DFT results

Task: estimate the ωB97M-V//r2SCAN+rVV10 result for the reaction O-SiMe3* + ZrCl4 → O-ZrCl3* + SiMe3Cl (inhibitor's displacement; following O-H* + SiMe3(NMe2) → O-SiMe3* + HNMe2; the grafted Si is bonded to one O of the surface) on hydroxylated (101) surface of α-cristobalite SiO₂, 4.9 OH nm⁻², all single silanols (lateral cell area of 1.63 nm²) (remark: not checked against measurements).
Answer: binding energy before reaction (negative if bound) -1.20 eV, ΔE_rxn from the separated reactants to the separated products -0.38 eV, ΔE_rxn from the separated reactants to the adsorbed products, prior to desorption -0.92 eV and energy cost of desorbing the gaseous product from the surface 0.53 eV

Q: What does LAK on r2SCAN geometries give for a Zn atom (bonded to 4 O; 3.61 Å from the defect) at an O vacancy (charge 0; the missing O was bonded to 1 In and 3 Zn; nearest metals Zn at 1.4 Å, Zn at 1.8 Å, In at 2.0 Å, Zn at 2.5 Å and Zn at 3.1 Å) in amorphous indium zinc oxide with an atomic In:Zn ratio of 1:3 (remark: such values missed their lab check; a learned potential made the glass; the structure isn't a minimum in HSE06; the sign means little, as η is near 1)?
A: The zinc-67 quadrupolar coupling C_Q is 19.6 MHz.

Q: What does r2SCAN+rVV10 give for the etch step (*N)2SiF2 + NH3(g) → (*N)SiF2(NH2) + *NH (NH3 breaking the Si-N back bond; once the site has reacted with 1 HF; the site also has a dative bond to *NH2) on NH₂/NH-terminated β-Si₃N₄(0001) (6.0 and 6.0 nm⁻², respectively) (A = 1.50 nm² per surface cell) (remark: not checked against measurements; other bonds change too)?
A: The reaction energy relative to the separated reactants is -0.62 eV and the reaction energy from the separated reactants to the product, at the best site found is -0.67 eV.

Q: What does r2SCAN-D4/SMD//B3LYP-D4 give for the aq. reaction forming Hf(OH)₃(OOH) plus Hf(OH)₃(NH₂) from H₂O₂ plus Hf(OH)₃(NHHf(OH)₃) (undissociated species, c = 1 mol/L, pure H2O as implicit solvent only) (remark: checked against only a few measurements)?
A: The Gibbs free energy of reaction at 25 °C is -66.9 kJ mol⁻¹.

Q: What does r2SCAN+rVV10//rev-vdW-DF2 give for Ru(chd) adsorbed on Ru(10-15) (chd: 1,3-cyclohexadiene) (remark: the same calculation in rev-vdW-DF2 missed its lab check)?
A: The E_f [reference phases: Ru(s), CH₄(g), H₂(g)] is 4.31 eV.

Q: What does r2SCAN+rVV10 give for a freestanding HfO₂ membrane with (101) faces and 5 cation layers, derived from the tetragonal P42/nmc polymorph (hkl in the 3.6 × 3.6 × 5.2 Å cell setting, 1 NH₃/45 Å² adsorbed on each face) (remark: not checked against measurements; it may have no barrier to the lower form; only metastable)?
A: The surface stress along the 7.13 Å cell edge (tensile positive) is 2.78 N/m, the τ⊥ (surface stress normal to the 7.13 Å cell edge, tension positive) is 2.37 N/m and the absolute shear surface stress along the 7.13 Å lattice vector is 2.02 N/m.

Task: estimate the r2SCAN molecular dynamics result for one impact of a neutral 35 eV Ar atom on single MoS₂ sheet (θi = 0° from the normal, aim point 0.1 Å off the center of the widest top-layer gap, impact parameter b = 1.73 Å (top S) and 1.87 Å (top S), T_slab = 0 K, depth = 0 at the topmost host atom, positive downward) (remark: one trajectory, not a mean).
Answer: ΔPE at 37.4 fs 20.24 eV, ΔPE at 70.7 fs 23.75 eV, ΔPE at 159.7 fs 25.62 eV, ΔPE at 198 fs 14.77 eV, ΔPE at 217.9 fs 14.53 eV and ΔPE at 259.9 fs 14.28 eV

Task: estimate the HSE06 ΔSCF on r2SCAN+rVV10 geometries result for a surface Ga atom (bonded to 5 O, and to N of the adsorbate; 1.7 Å below the adsorbate-free surface's top heavy atom) beside the adsorbed product of the step O-H* + Hf(NMe2)4 → O-Hf(NMe2)3* + HNMe2 on hydroxyl-terminated beta-Ga₂O₃ (010) surface carrying 5.8 OH/nm² at terminal sites and 5.8 OH/nm² at bridging sites (adsorbate coverage of 0.73 per nm²) (remark: its lab check passed, but had no case like this; its calibration, in a metal, may not carry over; the product may have lower forms).
Answer: Ga 2p3/2 core-electron binding energy (CEBE) from the adsorbate-free substrate's vacuum level on a scale anchored to one measured line 1122.26 eV

Q: What does DFT-HSE06 give for Sb on Ti's site in tetragonal BaTiO3 [P4mm] (with the pure elements as reservoirs) (remark: the perfect host is probably unstable at 0 K; a hybrid suits this metal reservoir poorly; not checked against measurements)?
A: The ΔHf (EF = E_VBM + Eg/2) is 5.02 eV, the defect charge state q (EF at midgap) is 1 e, the defect formation energy ΔHD,q (q = +1, EF = EV) is 3.34 eV, the defect formation energy ΔHD,q (q = 0, EF = EV) is 6.48 eV and the defect formation energy ΔHD,q (q = -1, EF = EV) is 9.76 eV.

Q: What does rev-vdW-DF2 give for the reaction NHN* → NH* + N* on Mo(110)?
A: The r‡(N–N), breaking bond is 1.79 angstrom, the abs(ν_imag) at the TS, rigid slab is 582 cm⁻¹, the net charge on the adsorbate at the saddle point (Bader partitioning) is -1.50 e and the ΔE_ZPE‡ for the forward reaction is -0.06 eV.

Task: estimate the r2SCAN+rVV10 result for an inhibitor layer of imidazole (bound by imidazole → C3H3N2* + ½ H2) on bare Cu(111) (1.48 nm² cell, 0.7 molecules per nm²).
Answer: mean d_C-Cu at the adsorbate-surface interface 2.04 angstrom, mean d_N-Cu at the adsorbate-surface interface 1.97 angstrom, average Bader charge on each molecule's largest adsorbed fragment -0.36 e and difference in cell dipole moment, inhibited minus uninhibited surface (positive if its positive end points outward) 0.71 e Å

Q: What does DFT-HSE06 give for a W interstitial (Wᵢ) in α-Al₂O₃ [R3̄c] (remark: a lower state may be missing; spin-orbit coupling matters here, and is left out; less sure for a partly filled d or f shell; an unsure finite-size correction; the host's gap may be too narrow; the guest may have taken a host atom's site; this method missed its lab check)?
A: The (6+/5+) level relative to the valence band maximum is 1.11 eV and the (6+/5+) level's depth below the conduction band minimum is 7.00 eV.

Task: estimate the DFT-r2SCAN result for an O atom (bonded to 3 Ga; 3.27 Å from the defect) at an O vacancy (charge +2; the missing O was bonded to 2 In and 1 Ga; nearest metals In at 2.2 Å, Ga at 2.3 Å, In at 2.4 Å, In at 3.3 Å and Ga at 3.6 Å) in InGaZnO₄ in a low-density amorphous state at 5.53 g/cm³ (remark: such values missed their lab check; a learned potential made the glass).
Answer: nuclear quadrupole coupling constant C_Q of ¹⁷O 4.79 MHz and quadrupole asymmetry parameter η 0.07

Task: estimate the DFT-HSE06 result for the vacancy complexed with the vacancy (VSi–VSi) in diamond cubic Si (spin magnetic moments of 0 and 1 μB in charge states 0 and -1, respectively) (remark: may be a broken-symmetry spin state; the spin is unsure; such energies were too low in their lab check).
Answer: vertical transition energy for radiative electron capture, initial charge state 0 0.15 eV, vertical photoionisation energy for electron release from charge state -1 0.57 eV, vertical emission energy for radiative capture of a hole by the defect in charge state -1 0.56 eV and vertical hole photoionization energy of the defect in charge state 0 0.99 eV

Task: estimate the scalar-relativistic ωB97M-V result for a single gas-phase pair of neutral Rh and Pd atoms (classical trajectories on the repulsive branch of the lowest potential curve found, at the stated c.m. energy) (remark: not checked against measurements).
Answer: diffusion cross-section Q⁽¹⁾ at E = 100 eV 4.76 Å², diffusion cross-section Q⁽¹⁾ at E = 300 eV 3.10 Å², diffusion cross-section Q⁽¹⁾ at E = 1000 eV 1.82 Å² and diffusion cross-section Q⁽¹⁾ at E = 3000 eV 1.00 Å²

Task: estimate the vdW-DF2 result for SiH2Cl2 adsorbed on bare β-Mo2N(001) (coverage 0.69 per nm², intact) (remark: the slab relaxes otherwise than in r2SCAN+rVV10; the surface is metastable, as it has a lower form; at best metastable, as a reacted form is lower in r2SCAN+rVV10).
Answer: shortest adsorbate–surface Si–N distance 1.76 angstrom

Q: What does HSE06 ΔSCF on r2SCAN geometries give for the nearest metal to an H on metal at interstitial H (charge -1) in amorphous indium gallium oxide with an atomic In:Ga ratio of 1:2 (remark: not checked against measurements; a learned potential made the glass; some sites include a lasting rearrangement of the glass; most sites probably have a lower form)?
A: The site-to-site variation (1σ) in the Ga 2p core-level shift across the 4 sites where the atom in question is Ga is 0.27 eV and the site-to-site variation (1σ) in the In 3d core-level shift across the 4 sites where the atom in question is In is 0.45 eV.

Task: estimate the transition-state theory on r2SCAN+rVV10 result for tetrakis(tert-butoxo)hafnium adsorbed on a full inhibitor layer of butanal (bound by butanal → C4H7O* + ½ H2; 4.0 per nm²), less one molecule per cell, on bare W(110) slab (slab cell with a surface area of 1.48 nm²) (remark: not checked against measurements; with estimated vibrations).
Answer: Arrhenius activation energy of molecular desorption at 250 °C 1.03 eV, log10 of the prefactor of molecular desorption in s⁻¹ at 250 °C 20.8, log10 of the rate constant for non-dissociative desorption in s⁻¹ at 150 °C 8.5, log10 of the rate constant for non-dissociative desorption in s⁻¹ at 250 °C 10.9 and log10 of the rate constant for non-dissociative desorption in s⁻¹ at 350 °C 12.5

Task: estimate the DFT-r2SCAN result for an O atom (bonded to 2 In and 2 Ga; 3.96 Å from the defect) at an O vacancy (charge 0; the missing O was bonded to 2 Ga and 1 Zn; nearest metals Ga at 1.5 Å, Ga at 1.8 Å, Zn at 2.7 Å, Ga at 3.4 Å and Zn at 3.5 Å) in amorphous InGaZnO_x (In/Ga/Zn molar ratio 1/3/2) (remark: such values missed their lab check; a learned potential made the glass).
Answer: nuclear quadrupole coupling constant C_Q of ¹⁷O 2.46 MHz and quadrupole asymmetry parameter η 0.55

Q: What does HISS + transition-state theory with a kT/h prefactor give for a Si dangling bond (backed by three Si, a centre of the Pb family) near the interface of SiO₂ on Si₀.₇₅Ge₀.₂₅(110) with the in-plane lattice parameter of the Si₀.₇₅Ge₀.₂₅ fixed to that of Si (0.9 Å into the Si0.75Ge0.25 from interface 1, total charge 0, reaction: Si• + H2 → Si-H + H) (remark: one path at one site in one model; the released atom ends up bonded, not free; the reactants have a lower arrangement; the same calculation in HSE06 missed its lab check)?
A: The order of magnitude, log10(k/s⁻¹), of the forward rate with zero-point vibrational energy correction at 125 °C is 0.5 and the order of magnitude, log10(k/s⁻¹), of the forward rate with zero-point vibrational energy correction at 400 °C is 5.8.

Task: estimate the r2SCAN + T-matrix and Boltzmann transport result for Pt substituting for C (PtC) in 4H-SiC [P6₃mc] (4H, C(k) site, q = +2, defect concentration 1×10²⁰ cm⁻³, free-carrier scattering neglected, directionally averaged) (remark: this method missed its lab check on dopants that give free carriers; the defect's scattering is probably a little low).
Answer: lattice thermal conductivity at room temperature with a boundary scattering length of 20 nm 23.7 W/(m K), lattice thermal conductivity at room temperature with a boundary scattering length of 100 nm 48.4 W/(m K) and lattice thermal conductivity at room temperature with a boundary scattering length of 1000 nm 74.4 W/(m K)

Task: estimate the r2SCAN on r2SCAN+rVV10 geometries result for a surface Ru atom (bonded to 6 Al and 4 Ru, and to Cl of the adsorbate; level with the adsorbate-free surface's top heavy atom; one of 3 alike) beside reacted WCl5 (split into Cl3W (on Al and Ru) and 2 × Cl (on Al and Ru)) on clean RuAl(110) surface (adsorbate coverage of 1.00 per nm²) (remark: other products may be lower).
Answer: Bader atomic charge q(Ru) in the electronic ground state -1.58 e, Bader charge of Ru with the core hole (hole charge included) -1.44 e and spread of initial-state Ru 3d5/2 binding-energy shifts over like sites (maximum minus minimum) 0.17 eV

Q: What does rev-vdW-DF2 give for solid Sn(C6H11S)4 (C6H11S has SMILES [S-]C1CCCCC1) (molecular solid, P42/n, 2 f.u. per primitive cell) (remark: this method missed its lab check on differences between like compounds; probably too high, as the crystal has no thermal expansion or disorder; a very soft mode may overstate the entropy and pressure)?
A: The subl. entropy (298 K, 1 bar) is 322 J/(mol K).

Q: What does one-shot HSE06 on r2SCAN+rVV10 orbitals and geometries give for a freestanding (100)-oriented ZrO₂ thin film 12 cation layers thick, cut from the ferroelectric orthorhombic Pca2_1 phase (without surface passivation, polar axis along [001]) (remark: not checked against measurements)?
A: The γ_surf (mean of both faces) is 1.38 J/m^2, the E − E(bulk monoclinic P21/c) is 247.1 meV per cation and the energy of the parent bulk crystal relative to the bulk monoclinic (P21/c) phase is 62.4 meV per cation.